Computed values

tetragonal V₂N (divanadium nitride) (P4₂/mnm, no. 136) | DFT (PBE) | computed band gap: 0.0 eV